Simulation summary

formula	system	method	remark	result
a-InGaZnO₄ at a low density of 4.75 g/cm³	In atom (neighbours O at 2.09, 2.18, 2.21, 2.29 and 2.29 Å; nearest metal Ga at 2.96 Å; 1.85 Å from the defect) at an O vacancy (charge +2; the missing O was bonded to 2 In and 1 Ga; nearest metals In at 1.9 Å, In at 2.5 Å, Ga at 2.7 Å, Ga at 3.4 Å and In at 3.8 Å)	HSE06 ΔSCF on r2SCAN geometries	not checked against measurements; a learned potential made the glass; without the cell's charged background, about 0.2 eV higher per unit of positive charge	core-electron binding energy shift ΔCEBE of In 3d from the In mean in the defect-free film 1.17 eV
Σ53 (720)[001] symmetric tilt grain boundary in fcc Cu	-	r2SCAN	this method missed its lab check	GB energy 1.009 J m-2; excess volume per unit area 0.28 Å
F-covered monoclinic HfO₂(1̄11), 18.3 F atoms/nm²	reaction Hf* + 4 F* + 3 HNMe2(g) → Hf vacancy + HfF(NMe2)3(g) + 3 HF(g) at a top Hf atom (originally bonded to already come out onto the surface, 6.3 Å from its site, and has 6 F), in a rebuilt form of the surface, 1.31 nm² cell	rev-vdW-DF2//r2SCAN+rVV10	r2SCAN+rVV10 missed its lab check on which materials etch; the surface has many rebuilt forms, and lower ones may exist; the surface is metastable, as it has a lower form	overall reaction energy per atom removed 5.55 eV
ClF₃/α-quartz SiO₂(0001), geminal silanol density 9.7 nm⁻²	coverage 0.70 per nm², intact	r2SCAN+rVV10	-	Q_Bader(adsorbate), net -0.11 e; adsorption-induced vacuum level shift 0.19 eV
HF(ads) → F(ads) + H(ads) on Mo(110) with 7.1 F atoms per nm² preadsorbed	1.12 nm² cell	rev-vdW-DF2	this method missed its lab check on clean surfaces' barriers	transition-state energy relative to that on the clean surface, both referenced to the gas phase 0.40 eV
P2O5-SiO2 glass with an atomic ratio Si:P of 8:1 (model composition Si₃₂P₄O₇₄)	reaction P-O + NH3 → P-NH2 + H-O of one molecule with one P-O bond, at one 1.55 Å bond picked as typical, with the attacked P bonded to 4 O, and the leaving O to 1 P and 1 Si at an angle of 147° to the bond	rev-vdW-DF2 on r2SCAN+rVV10 geometries	barely checked against measurements; the glass is a bond-switching model; probably about 0.2 eV too low, to judge by coupled cluster on molecules	transition-state energy relative to the gas-phase molecule and pristine glass 1.49 eV; ΔE‡ relative to the molecule's lowest minimum beside the bond 1.74 eV
(0001) face of beta-Si₃N₄ carrying 6.0 OH and 6.0 NH groups per square nanometer	etch step (*N)2(*NH)Si(OH) + HCl(g) → (*N)(*NH)SiCl(OH) + *NH (HCl breaking the Si-N back bond (to *N)), 1.50 nm² cell	r2SCAN+rVV10	the surface is metastable, as it has a lower form; charges from the smooth valence density	sum of the Bader charges of the atoms from the gas phase (products adsorbed) -0.29 e
bare α-Al2O3(0001)	surface Al atom (bonded to 3 O; level with the surface's top heavy atom; one of 7 alike)	r2SCAN+rVV10	-	Al–O bond length 1.69 Å
gaseous As2H4⁻	doublet, anion of: diarsane	ωB97X-D3(BJ)	-	net charge on each AsH₂ group from Hirshfeld population analysis -0.50 e; Hirshfeld spin population of each AsH₂ fragment 0.50
rutile TiO2 with 1 Zr for Ti in 8 formula units	(101) film clamped to the lattice of SnO2, space group P1, the ideal rutile cell's axes	PBEsol	not checked against measurements; for one orientation of the dopants	a-axis length 4.779 Å; lattice constant b 4.769 Å; cell parameter along the c axis 2.960 Å; V per formula unit 33.68 Å^3; max. cell-angle deviation from 90° 2.9 degrees
bare Al(111)	O atom (bonded to 2 O, and to Al of the surface) of intact adsorbed O3, coverage 0.91 per nm²	RPBE ΔSCF on r2SCAN+rVV10 geometries	not checked against measurements; at best metastable, as a reacted form is lower	core-level O 1s binding-energy shift (relative to O bonded to 2 O in gaseous O3, after adding the adsorbate-free surface's work function) -9.71 eV
hydrolytic Si–N scission by the acid H₃O⁺(aq) in a Si(OH)₃-NH₂ cluster representing silicon nitride	4 further explicit waters, etchant at 1 mol/L, associative path	ωB97M-V/SMD//B3LYP-D4	this method missed its lab check	free energy of the pre-reaction complex with respect to the isolated reactants at 25 °C -15.3 kJ mol⁻¹; first transition-state free energy referenced to the reactants at infinite separation (silicon–oxygen bond formation, 25 °C) -5.0 kJ mol⁻¹; relative Gibbs energy of intermediate 1 (adduct, 25 °C, separated reactants = 0) -22.6 kJ mol⁻¹; ΔG(IM2) relative to isolated reactants (adduct, T = 25 °C) -5.9 kJ mol⁻¹; Gibbs energy ΔG of the Si–N bond-breaking transition state TS3 at 25 °C referenced to infinitely separated reactants 5.5 kJ mol⁻¹; product-complex free energy at 25 °C, referenced to the free reactants -78.7 kJ mol⁻¹